DFT results

Compound & System & Theory & Remark & Result \\
\hline
dissociation of adsorbed Rh(PF$_3$) into Rh* and PF$_3$* on Rh(111) & - & harmonic transition-state theory on r2SCAN+rVV10//rev-vdW-DF2 & the same calculation in rev-vdW-DF2 missed its lab check on barriers; the slab's lower magnetic state isn't used & log10 k$_{fwd}$ (s⁻¹) at 200 °C 11.6; log10 k$_{fwd}$ (s⁻¹) at 300 °C 11.7; log10 k$_{fwd}$ (s⁻¹) at 400 °C 11.8; log₁₀(k_−1/s⁻¹), reverse step, per site with θ = 1 for each reacting adsorbate, T = 300 °C 10.6 \\
reaction AlH3(N(CH3)3)* → AlH2(N(CH3)3)* + H* on Al/Ni-terminated NiAl(110) precovered with 1.2 acac per nm² & 1.64 nm² cell, acac: acetylacetonate & harmonic transition-state theory on optB88-vdW//rev-vdW-DF2 & the same calculation in rev-vdW-DF2 missed its lab check on clean surfaces' barriers; may be too fast, as any rise to the separated fragments isn't counted & log10 k$_{fwd}$ (s⁻¹) at 200 °C 12.0; log10 k$_{fwd}$ (s⁻¹) at 300 °C 12.2; log10 k$_{fwd}$ (s⁻¹) at 400 °C 12.4; common logarithm of the reaction probability per surface collision from the gas phase at 300 °C, layer blocking not included 0.0 \\
the reaction Co(CH2CCH2)(CO)* → Co(CH2CCH2)* + CO* on Co(0001) & - & harmonic transition-state theory on RPBE//rev-vdW-DF2 & - & log10 k$_{fwd}$ (s⁻¹) at 200 °C 9.7; log10 k$_{fwd}$ (s⁻¹) at 300 °C 10.3; log10 k$_{fwd}$ (s⁻¹) at 400 °C 10.8; log₁₀(k_−1/s⁻¹), reverse step, per site with θ = 1 for each reacting adsorbate, T = 300 °C 11.2 \\
the reaction CH3C(CH3)NCHC* → CH3C(CH2)NCHC* + H* on Si-terminated NiSi2(111) & - & harmonic transition-state theory on r2SCAN+rVV10//rev-vdW-DF2 & the same calculation in rev-vdW-DF2 missed its lab check on barriers & log10 k$_{fwd}$ (s⁻¹) at 200 °C 7.5; log10 k$_{fwd}$ (s⁻¹) at 300 °C 8.3; log10 k$_{fwd}$ (s⁻¹) at 400 °C 8.8; log₁₀(k_−1/s⁻¹), reverse step, per site with θ = 1 for each reacting adsorbate, T = 300 °C 7.6 \\